cubic hafnium carbide [No. 225], Ru solute, rich limits from the elemental reference phases or the onset of spontaneous vacancy formation, neglecting secondary compound phases by PBEsol on r²SCAN geometries (remark: not checked against measurements) -> equilibrium activation energy for diffusion by the interstitial mechanism, relative to its most stable site (Hf-rich limit) 6.18 eV, equilibrium activation energy for diffusion by the interstitial mechanism, relative to its most stable site (C-rich limit) 7.40 eV
hexagonal tantalum nitride [No. 189], Rh solute, rich limits from the elemental reference phases or the onset of spontaneous vacancy formation, neglecting secondary compound phases by r²SCAN (remark: not checked against measurements; may not be converged with the cell's size; this route is in doubt) -> equilibrium activation energy for diffusion by the interstitial mechanism, relative to its most stable site (Ta-rich limit) 6.50 eV, equilibrium activation energy for diffusion by the interstitial mechanism, relative to its most stable site (N-rich limit) 9.20 eV
hexagonal tungsten carbide [No. 187], Cr solute, rich limits from the elemental reference phases or the onset of spontaneous vacancy formation, neglecting secondary compound phases by optB86b-vdW on r²SCAN geometries (remark: not checked against measurements) -> equilibrium activation energy for diffusion by the interstitial mechanism, relative to its most stable site (W-rich limit) 9.45 eV, equilibrium activation energy for diffusion by the interstitial mechanism, relative to its most stable site (C-rich limit) 9.94 eV
hexagonal zirconium diboride [No. 191], Zn solute, rich limits from the elemental reference phases or the onset of spontaneous vacancy formation, neglecting secondary compound phases by PBEsol on r²SCAN geometries (remark: not checked against measurements; may not be converged with the cell's size; this route is in doubt) -> equilibrium activation energy for diffusion by the interstitial mechanism, relative to its most stable site (Zr-rich limit) 9.60 eV, equilibrium activation energy for diffusion by the interstitial mechanism, relative to its most stable site (B-rich limit) 9.35 eV
orthorhombic dimolybdenum carbide [No. 60], Re solute, rich limits from the elemental reference phases or the onset of spontaneous vacancy formation, neglecting secondary compound phases by optB86b-vdW on r²SCAN geometries (remark: not checked against measurements) -> equilibrium activation energy for diffusion by the interstitial mechanism, relative to its most stable site (Mo-rich limit) 6.07 eV, equilibrium activation energy for diffusion by the interstitial mechanism, relative to its most stable site (C-rich limit) 6.35 eV
RhSi [Pnma], dissolved Ga, rich limits set by the pure elements or spontaneous vacancies, ignoring other compounds by RPBE on r²SCAN geometries (remark: not checked against measurements) -> equilibrium activation energy for diffusion by the interstitial mechanism, relative to its most stable site (Rh-rich limit) 3.81 eV, equilibrium activation energy for diffusion by the interstitial mechanism, relative to its most stable site (Si-rich limit) 2.23 eV
TaC [Fm-3m], dissolved Sn, rich limits set by the pure elements or spontaneous vacancies, ignoring other compounds by PBEsol on r²SCAN geometries (remark: not checked against measurements) -> equilibrium activation energy for diffusion by the interstitial mechanism, relative to its most stable site (Ta-rich limit) 12.22 eV, equilibrium activation energy for diffusion by the interstitial mechanism, relative to its most stable site (C-rich limit) 12.65 eV
trigonal divanadium nitride [No. 162], In solute, rich limits from the elemental reference phases or the onset of spontaneous vacancy formation, neglecting secondary compound phases by optB86b-vdW on r²SCAN geometries (remark: not checked against measurements) -> equilibrium activation energy for diffusion by the interstitial mechanism, relative to its most stable site (V-rich limit) 5.25 eV, equilibrium activation energy for diffusion by the interstitial mechanism, relative to its most stable site (N-rich limit) 6.89 eV
trigonal ditungsten carbide [No. 162], Mn solute, rich limits from the elemental reference phases or the onset of spontaneous vacancy formation, neglecting secondary compound phases by RPBE on r²SCAN geometries (remark: not checked against measurements; this route is in doubt) -> equilibrium activation energy for diffusion by the interstitial mechanism, relative to its most stable site (W-rich limit) 4.88 eV, equilibrium activation energy for diffusion by the interstitial mechanism, relative to its most stable site (C-rich limit) 4.93 eV
hexagonal molybdenum phosphide [No. 187], W solute, rich limits from the elemental reference phases or the onset of spontaneous vacancy formation, neglecting secondary compound phases by r²SCAN (remark: not checked against measurements; this route is in doubt) -> equilibrium activation energy for diffusion by the interstitial mechanism, relative to its most stable site (Mo-rich limit) 8.16 eV, equilibrium activation energy for diffusion by the interstitial mechanism, relative to its most stable site (P-rich limit) 9.57 eV
tetragonal iridium oxide [No. 136], Cr solute, rich limits from the elemental reference phases or the onset of spontaneous vacancy formation, neglecting secondary compound phases by optB86b-vdW on r²SCAN geometries (remark: not checked against measurements) -> equilibrium activation energy for diffusion by the interstitial mechanism, relative to its most stable site (Ir-rich limit) 4.82 eV, equilibrium activation energy for diffusion by the interstitial mechanism, relative to its most stable site (O-rich limit) 7.65 eV
tetragonal N₅Ta₄ [No. 87], Re solute, rich limits from the elemental reference phases or the onset of spontaneous vacancy formation, neglecting secondary compound phases by r²SCAN (remark: not checked against measurements; this route is in doubt) -> equilibrium activation energy for diffusion by the interstitial mechanism, relative to its most stable site (Ta-rich limit) 4.98 eV, equilibrium activation energy for diffusion by the interstitial mechanism, relative to its most stable site (N-rich limit) 6.94 eV
hexagonal hafnium [No. 194], Si solute by r²SCAN (remark: this method missed its lab check) -> equilibrium interstitial diffusion activation energy Q, measured from its lowest-energy site 2.40 eV
tetragonal N₃Nb₄ [No. 139], Re solute, rich limits from the elemental reference phases or the onset of spontaneous vacancy formation, neglecting secondary compound phases by r²SCAN (remark: not checked against measurements; this route is in doubt) -> equilibrium activation energy for diffusion by the interstitial mechanism, relative to its most stable site (Nb-rich limit) 7.80 eV, equilibrium activation energy for diffusion by the interstitial mechanism, relative to its most stable site (N-rich limit) 9.43 eV
orthorhombic titanium monosilicide [No. 62], Ag solute, rich limits from the elemental reference phases or the onset of spontaneous vacancy formation, neglecting secondary compound phases by RPBE on r²SCAN geometries (remark: not checked against measurements) -> equilibrium activation energy for diffusion by the interstitial mechanism, relative to its most stable site (Ti-rich limit) 5.68 eV, equilibrium activation energy for diffusion by the interstitial mechanism, relative to its most stable site (Si-rich limit) 4.83 eV
Ta2C [P-3m1], dissolved Cr, rich limits set by the pure elements or spontaneous vacancies, ignoring other compounds by RPBE on r²SCAN geometries (remark: not checked against measurements) -> equilibrium activation energy for diffusion by the interstitial mechanism, relative to its most stable site (Ta-rich limit) 6.39 eV, equilibrium activation energy for diffusion by the interstitial mechanism, relative to its most stable site (C-rich limit) 7.38 eV